[r2SCAN meta-GGA] Ni27Bi15S16 (P1): crystal density = 8.47 g/cm^3, E_hull (compound itself excluded from the hull) = 27 meV per atom, crystal binding energy relative to isolated atoms = 3.85 eV per atom, density of states at the Fermi energy = 0.35 per eV per atom
[r2SCANh] TcMo7Zn23CuN32 (Cm), no spin: crystal density = 6.00 g/cm^3
[r2SCAN meta-GGA] Sc9CsSe12 (P31m): crystal density = 4.16 g/cm^3, E_hull (compound itself excluded from the hull) = 44 meV per atom, crystal binding energy relative to isolated atoms = 4.95 eV per atom, density of states at the Fermi energy = 0.32 per eV per atom
[r2SCAN meta-GGA] Nd3LiSiS7 (P63): crystal density = 4.45 g/cm^3, E_hull (compound itself excluded from the hull) = -36 meV per atom
[r2SCAN meta-GGA] Al3W2Si (C2221): crystal density = 9.01 g/cm^3, E_hull (compound itself excluded from the hull) = 53 meV per atom, crystal binding energy relative to isolated atoms = 5.39 eV per atom, density of states at the Fermi energy = 0.35 per eV per atom
[r2SCAN meta-GGA] Pt2W3O12 (Cmm2): crystal density = 9.20 g/cm^3, E_hull (compound itself excluded from the hull) = 216 meV per atom, crystal binding energy relative to isolated atoms = 5.67 eV per atom
[r2SCAN+rVV10] MgBi9Lu6Te24 (R3m): crystal density = 7.35 g/cm^3, E_hull (compound itself excluded from the hull) = 51 meV per atom, crystal binding energy relative to isolated atoms = 3.54 eV per atom, density of states at the Fermi energy = 0.23 per eV per atom
[r2SCAN meta-GGA] Ga3CdLa4 (Cm): crystal density = 6.26 g/cm^3, E_hull (compound itself excluded from the hull) = 49 meV per atom, crystal binding energy relative to isolated atoms = 3.73 eV per atom, density of states at the Fermi energy = 0.67 per eV per atom
[r2SCAN meta-GGA] Al15MgCu5Li12Se7S25 (P1): crystal density = 2.78 g/cm^3, E_hull (compound itself excluded from the hull) = 30 meV per atom, crystal binding energy relative to isolated atoms = 4.11 eV per atom
[r2SCAN meta-GGA] Ta3SnC2 (P63/mmc): crystal density = 13.54 g/cm^3, E_hull (compound itself excluded from the hull) = 120 meV per atom, crystal binding energy relative to isolated atoms = 7.53 eV per atom, density of states at the Fermi energy = 0.36 per eV per atom
[r2SCAN meta-GGA] PtNiP4 (Pna21): crystal density = 7.16 g/cm^3, E_hull (compound itself excluded from the hull) = 28 meV per atom, crystal binding energy relative to isolated atoms = 4.57 eV per atom
[r2SCAN+U+rVV10] Cu3O4 (P-1): crystal density = 5.70 g/cm^3